First-principles data

Compound & Case & Functional & Remark & Result \\
\hline
gaseous NbBr4 & name: niobium tetrabromide & PBE0-D3(BJ)//ωB97X-D3(BJ) & not checked against measurements & vertical ionization potential 7.62 eV; AIE 7.47 eV; vertical electron affinity EA_v 2.39 eV; adiabatic electron affinity 2.73 eV; vertical photodetachment energy of the anion 2.99 eV \\
gaseous P(tBu)Cl2 & name: (tert-butyl)dichlorophosphine & r²SCAN-D4//ωB97X-D3(BJ) & this method's mean absolute error is over its lab check's limit & vertical ionization potential 8.91 eV \\
gaseous TiF2Cl2 & name: dichlorodifluorotitanium & r²SCAN-D4//ωB97X-D3(BJ) & - & vertical ionization potential 11.81 eV \\
gaseous Y(SiH3)3 & name: tris(silyl)yttrium & PBE0-D3(BJ)//ωB97X-D3(BJ) & not checked against measurements & vertical ionization potential 8.18 eV; adiabatic ionization energy (AIE) including structural rearrangement of the cation 6.29 eV; vertical electron affinity EA_v 1.59 eV; adiabatic electron affinity 1.79 eV; vertical photodetachment energy of the anion 1.87 eV \\
gaseous Al(SiMe3)Cl & name: chloro(trimethylsilyl)aluminium & PBE0-D3(BJ)//ωB97X-D3(BJ) & not checked against measurements & vertical ionization potential 7.00 eV; adiabatic ionization energy (AIE) including structural rearrangement of the cation 6.10 eV; vertical electron affinity EA_v 0.96 eV; adiabatic electron affinity 1.41 eV; vertical photodetachment energy of the anion 1.75 eV \\
gaseous Ti(CF3)(OMe)3 & name: trimethoxo(trifluoromethyl)titanium & ωB97M-V//ωB97X-D3(BJ) & not checked against measurements & vertical ionization potential 10.11 eV; AIE 8.89 eV; vertical electron affinity EA_v 0.05 eV; adiabatic electron affinity 1.21 eV; vertical photodetachment energy of the anion 2.10 eV \\
gaseous Al(OiPr)2 & name: diisopropoxoaluminium & B2GP-PLYP-D3(BJ)//ωB97X-D3(BJ) & not checked against measurements & vertical ionization potential 7.76 eV; adiabatic ionization energy (AIE) including structural rearrangement of the cation 6.50 eV; vertical electron affinity EA_v 0.97 eV; adiabatic electron affinity 1.46 eV; vertical photodetachment energy of the anion 1.87 eV \\
gaseous Ge(OH)3 & name: trihydroxogermanium & ωB97M-V//ωB97X-D3(BJ) & not checked against measurements & vertical ionization potential 8.93 eV; AIE 7.69 eV; vertical electron affinity EA_v 1.54 eV; adiabatic electron affinity 2.54 eV; vertical photodetachment energy of the anion 3.31 eV \\
gaseous ZrBr3 & name: zirconium tribromide & CCSD(T)//ωB97X-D3(BJ) & - & vertical ionization potential 7.85 eV \\
gaseous Ni(CO)2(NMe3) & name: dicarbonyl(trimethylamine)nickel & B2GP-PLYP-D3(BJ)//ωB97X-D3(BJ) & not checked against measurements; the double hybrid and the other functionals disagree & vertical ionization potential 8.54 eV; AIE 8.08 eV \\
gaseous TaCl5(NHMe2) & name: pentachloro(dimethylamine)tantalum & PBE0-D3(BJ)//ωB97X-D3(BJ) & not checked against measurements & vertical ionization potential 10.13 eV; IE_ad (cation made up of loosely associated fragments) 8.76 eV; vertical electron affinity EA_v 1.90 eV; adiabatic electron affinity 2.18 eV; vertical photodetachment energy of the anion 2.45 eV \\
gaseous CrF & name: chromium monofluoride & CCSD(T)//ωB97X-D3(BJ) & not checked against measurements & vertical ionization potential 8.08 eV; AIE 8.00 eV; vertical electron affinity EA_v 0.96 eV; adiabatic electron affinity 0.97 eV; vertical photodetachment energy of the anion 1.01 eV \\
gaseous ZnH(OSiMe3) & name: hydrido(trimethylsiloxo)zinc & PBE0-D3(BJ)//ωB97X-D3(BJ) & not checked against measurements & vertical ionization potential 9.43 eV; AIE 8.72 eV; adiabatic electron affinity 0.07 eV; vertical photodetachment energy of the anion 1.29 eV \\
gaseous CF & name: carbon monofluoride & PBE0-D3(BJ)//ωB97X-D3(BJ) & not checked against measurements & vertical ionization potential 9.85 eV; vertical electron affinity EA_v 0.30 eV; vertical photodetachment energy of the anion 0.99 eV \\
gaseous BeO & name: beryllium monoxide & B2GP-PLYP-D3(BJ)//ωB97X-D3(BJ) & not checked against measurements & vertical ionization potential 10.11 eV; AIE 9.90 eV; vertical electron affinity EA_v 2.09 eV; adiabatic electron affinity 2.14 eV; vertical photodetachment energy of the anion 2.15 eV \\
gaseous BeF2 & name: beryllium difluoride & r²SCAN-D4//ωB97X-D3(BJ) & not checked against measurements & vertical ionization potential 14.40 eV; AIE 14.30 eV \\